crystal & space group & case & theory & remark & result & lab value \\
\hline
Sc2Sn2Ta3N4 & P63/mmc & - & a learned potential, on a structure that the potential relaxed and DFT didn't & - & volume of the MLFF-optimized structure without DFT optimization 13.92 Å^3/atom; E$_{f}$ (MLIP energy and geometry, not DFT-relaxed) -1.239 eV atom⁻¹; MLP-predicted formation energy with respect to competing phases for a structure relaxed by the MLP only, without DFT 109 meV per atom & - \\
Zn4AsS2Cl & I-4 & - & HSE06 & - & net magnetization 0.0 Bohr magnetons per atom & - \\
Ir$_{2}$Ba$_{3}$O$_{9}$ & P6$_{3}$/mmc & - & r2SCAN & - & average volume per atom 15 Å^3/atom & - \\
β-GaLiO$_{2}$ & - & - & r2SCAN & - & shear modulus 50 GPa; elastic modulus 129 GPa & - \\
IrInO$_{4}$ & Cmmm & - & r2SCAN & - & shear modulus 80 GPa; elastic modulus 214 GPa & - \\
Co$_{4}$SiP$_{3}$ (011) & Pm & - & r2SCAN & - & γ$_{surf}$ 1.6 J/m2 & - \\
Sn$_{2}$YO$_{3}$Cl & P4/nmm & - & r²SCAN+rVV10 & - & shear modulus 35 GPa; elastic modulus 86 GPa & - \\
CsPd2Sb2 & I4/mmm & (001) surface & r²SCAN+rVV10 & - & electron work function 1.4 eV & - \\
CuSiO$_{3}$ & P2/m & - & r²SCAN+U+rVV10 & - & shear modulus 26 GPa; elastic modulus 63 GPa & - \\
FeSc$_{2}$Ge$_{2}$ & C2/m & - & r2SCAN & - & mass density 5.53 g/cm^3; ΔE vs. competing phases 38 meV per atom; energy of cohesion 4.77 eV atom⁻¹; electronic density of states at the Fermi level N(E$_{F}$) 0.39 per eV per atom & - \\
SnHfS$_{3}$ & Pnma & - & HSE06 & - & calculated VBM–CBM gap 1.8 eV & - \\
Ti$_{30}$LuC$_{31}$ & R$\bar{3}$ & - & r2SCAN & - & ΔE$_{f}$ -0.9 eV atom⁻¹ & - \\
AlCr$_{2}$Ti$_{2}$C$_{3}$ MAX phase & - & neutral Al monovacancy (VAl) & r2SCAN & - & ΔM$_{tot}$ per vacancy 1.31 μB & - \\
GaSeI & I4$_{1}$/a & - & r2SCAN & - & mass density 4.30 g/cm^3; ΔE vs. competing phases -37 meV per atom; energy of cohesion 2.89 eV atom⁻¹ & GaSeI (phase not stated): density 4.23 g/cm³ \\
In$_{2}$NaSbN$_{4}$ & Pmn2$_{1}$ & - & HSE06 & - & calculated smallest direct band-gap energy E$_{g}$,dir 1.62 eV; calculated electronic band gap E$_{g}$ with SOC included 1.61 eV & - \\
Sn$_{2}$V$_{6}$CsSb$_{4}$ & C2/m & - & r²SCAN+rVV10 & - & average volume per atom 24 Å^3/atom & - \\
Al$_{9}$Re$_{8}$Ge$_{7}$H & Pm & nonmagnetic calculation & r2SCAN & - & average volume per atom 14 Å^3/atom & - \\
AlTiRh$_{2}$ (213) & I4/mmm & - & r2SCAN & - & γ$_{surf}$ 2.2 J/m2 & - \\
Co$_{2}$ZnF$_{6}$ & P4$_{2}$/mnm & - & HSE06 & - & net magnetization 0.0 Bohr magnetons per atom & - \\
Ba$_{2}$As$_{2}$O$_{7}$ & Pnma & - & HSE06 & - & ΔE$_{f}$ -2.2 eV atom⁻¹ & - \\
Sn$_{2}$Ga$_{2}$S$_{5}$ & Pna2$_{1}$ & - & r2SCAN & - & ΔE$_{f}$ -0.7 eV atom⁻¹ & - \\
Li$_5$Ho$_6$CuO$_{12}$ & P2$_1$/m, no. 11 & - & r2SCAN & - & ΔE$_{f}$ -3.1 eV atom⁻¹ & - \\
Ag$_{3}$Pt (10$\bar{1}$0) & P6$_{3}$/mmc & - & RPBE & - & E$_{ad}$ of O using RPBE 2.00 eV; OH adsorption energy (RPBE) 0.86 eV; O adsorption energy minus OH adsorption energy (RPBE) 1.14 eV & - \\
Zr$_{4}$Pb$_{2}$N$_{3}$ & P$\bar{3}$m1 & - & r2SCAN & - & Wulff-shape surface energy Σγ_hkl A$_{hkl}$/ΣA_hkl 0.23 J/m2; dominant facet family's share of the equilibrium crystal shape (ECS) area 87 %; equilibrium morphology flatness 12.91; elongation of the equilibrium crystal shape 1; particle sphericity from the Wulff construction 0.38 & - \\
ThCu$_{2}$Cs$_{2}$S$_{4}$ (001) & C2/m & - & r2SCAN & - & γ$_{surf}$ 0.2 J/m2 & - \\
Th3P4-type Pa$_{3}$As$_{4}$ & - & - & r2SCAN & - & net magnetization 0.4 Bohr magnetons per atom & - \\
SrB$_{5}$C$_{2}$N$_{2}$H$_{3}$ & Cmc2$_{1}$ & - & r2SCAN & - & shear modulus 69 GPa; elastic modulus 172 GPa & - \\
beta-Bi$_{2}$O$_{3}$ (100) & - & - & r2SCAN & - & γ$_{surf}$ 0.4 J/m2 & - \\
LiAsTeO$_{6}$ & P321 & - & r²SCAN+rVV10 & - & shear modulus 80 GPa; elastic modulus 201 GPa & - \\
Rh2TlAl & P4/mmm & - & r2SCAN & - & B$_{0}$ 163 GPa & - \\
Bi$_{8}$MgCa$_{15}$I$_{8}$ & Pc & - & r²SCAN+rVV10 & - & ΔE$_{f}$ -1.3 eV atom⁻¹ & - \\
Ge$_{11}$Se$_{20}$F$_{4}$ & P$\bar{4}$ & - & G0W0 with the Wannier-Mott model (from r²SCAN) & with the binding by the Wannier-Mott model & calculated optical gap E$_{opt}$ from G_0W_0 plus the Bethe-Salpeter equation 2.71 eV; lowest direct exciton energy (G0W0+BSE) 2.71 eV & - \\